According to r2SCAN, LaNiPdP₂(100) [P4/nmm, No. 129] (treated as non-magnetic) has a surface energy σ of 1.15 J/m2.
According to r2SCAN, HfW2O8 [P213] has a surface V_O formation energy of 4.55 eV.
At the r2SCAN0 level, K₈Na₇RuC₁₆ [Pm, No. 6] shows a magnetic moment of 0.00 μB per atom.
According to HSE06, scheelite-type YAsO4 [I41/a] has a minimum vertical separation between the two lowest conduction bands near the CBM (HSE06, up to 5 eV) of 1.35 eV.